DFT results

crystal, case, method, kinetic energy of the Mo along the normal (at 137.81 fs) [eV], kinetic energy of the Mo along the normal (at 177.04 fs) [eV], kinetic energy of the Mo along the normal (at 229.35 fs) [eV]
clean Mo(110) surface after addition of 3.6 F/nm², "recoil ejection of Mo from the surface, single MD trajectory, 8.331 eV outward normal recoil of Mo (10 Mo-Mo, 1 Mo-F surface bonds, depth 1.43 Å below the top atom), cell area 0.84 nm², 0 K", r2SCAN molecular dynamics, 1.01, 0.63, 0.42